DFT results

OH-terminated α-cristobalite SiO2(101) with 4.9 single Si-OH groups per nm², band of the bend of CH bonded to two C and Hf (mixed with the C-C stretch of CH bonded to two C and Hf; the 2nd highest in wavenumber of 4 such; 6 modes per cell) at the reacting site after the step O-H* + Hf(MeCp)2Me(OMe) → O-Hf(MeCp)2Me* + MeOH, 1.6 nm² surface cell; rev-vdW-DF2 (remark: not checked against measurements; the product may have lower forms); infrared intensity (per cell, field normal to the surface) 18 km/mol
Ru(0001) (clean), band of the up-and-down vibration of H bonded to three Ru (mixed with the in-plane vibration of H bonded to three Ru; one mode per cell) at the reacting site after the step BH3 → BH2* + H*, 1.0 nm² surface cell; rev-vdW-DF2 (remark: not checked against measurements; the product may have lower forms); infrared intensity (per cell, field normal to the surface) 0.0 km/mol
Mo(110) (clean), band of the O-C stretch of CH bonded to two C and O (mixed with the C-C stretch of CH3 bonded to C; one mode per cell) at the reacting site after the step AlMe2(OiPr) → AlMe(OiPr)* + Me*, 1.1 nm² surface cell; rev-vdW-DF2 (remark: not checked against measurements; the product may have lower forms); infrared intensity (per cell, field normal to the surface) 14 km/mol
hydroxylated α-Al2O3(0001) with a bridging OH density of 15.3 nm⁻², band of the rock of CH2 bonded to C and Ru (mixed with the twist of CH2 bonded to C and Ru; rock of CH3 bonded to C; the highest in wavenumber of 3 such; one mode per cell) at the reacting site after the step Ru(dmbd)(CO)3 → Ru(dmbd)(CO)2* + CO (dmbd = 2,3-dimethylbutadiene), 1.4 nm² surface cell; rev-vdW-DF2 (remark: not checked against measurements; the product may have lower forms); infrared intensity (per cell, field normal to the surface) 0.0 km/mol
Si(110) slab with H atoms on the remaining surface sites, band of the Si-H stretch of SiH bonded to Si (one mode per cell) at the reacting site after the step SiH2CH3* → SiH* + CH4(g) (at two bonded surface atoms (Si-SiH2CH3 and Si-H)), 1.3 nm² surface cell; rev-vdW-DF2 (remark: not checked against measurements; the product may have lower forms); infrared intensity (per cell, field normal to the surface) 6.8 km/mol
β-Si3N4(0001) with 6.0 NH2/nm² and 6.0 NH/nm², band of the umbrella of CH3 bonded to N (4 modes per cell) at the reacting site before the step N-Hf(NH2)(NMe2)2* + NH3 → N-Hf(NH2)2(NMe2)* + HNMe2 (earlier: Hf(NMe2)4 binds at N-H and loses NMe2 as HNMe2, then NH3 replaces the grafted group's NMe2 with NH2, releasing HNMe2), 1.5 nm² surface cell; PBEsol (remark: not checked against measurements; rough, from few k-points); infrared intensity (per cell, summed over both in-plane directions) 4.5 km/mol
amorphous InGaZnO4 surface carrying 6.9 × 10¹⁴ OH/cm², band of the wag of SiH2 bonded to two O (one mode per cell) at the reacting site after the step O-SiH2(NEt2)* + H2O → O-SiH2(OH)* + HNEt2 (earlier: SiH2(NEt2)2 binds at O-H and loses NEt2 as HNEt2), 1.2 nm² surface cell; r2SCAN+rVV10 (remark: not checked against measurements; one small patch, and a learned potential made the glass; the product may have lower forms); infrared intensity (per cell, field normal to the surface) 0.4 km/mol
OH/H-terminated AlN(10-10) (one OH on each surface Al, one H on each surface N), band of the bend of NH bonded to three Al (the higher in wavenumber of 2 such; one mode per cell) at the reacting site before the step O-H* + MoO2Cl2 → O-MoO2Cl* + HCl, 0.9 nm² surface cell; PBEsol (remark: not checked against measurements; rough, from few k-points); infrared intensity (per cell, summed over both in-plane directions) 0.2 km/mol
Ir(111) (clean), band of the symmetric C-H stretch of CH3 bonded to Ir (one mode per cell) at the reacting site before the step Me* → CH2* + H* (earlier: Me is adsorbed alone), 1.0 nm² surface cell; r2SCAN+rVV10 (remark: not checked against measurements); infrared intensity (per cell, field normal to the surface) 4.5 km/mol
hydroxylated (-111)-oriented monoclinic HfO2 surface with 2.3 × 10¹⁴ terminal and 2.3 × 10¹⁴ bridging OH per cm², band of the rock of CH3 bonded to In (the higher in wavenumber of 2 such; 2 modes per cell) at the reacting site after the step O-H* + InMe3 → O-InMe2* + CH4, 1.3 nm² surface cell; r2SCAN+rVV10 (remark: not checked against measurements; noisy force constants; the product may have lower forms); infrared intensity (per cell, field normal to the surface) 36 km/mol
otherwise hydrogen-passivated Si0.75Ge0.25(001)-2×1 surface, band of the rock of SiH3 bonded to Si (mixed with the motion of the slab's own bonds; 4 modes per cell) at the reacting site after the step Si2H6(g) → SiH3* + SiH3* (at the two atoms of one dimer (bare Si and bare Si)), 2.4 nm² surface cell; PBEsol (remark: not checked against measurements; the product may have lower forms); infrared intensity (per cell, field normal to the surface) 0.8 km/mol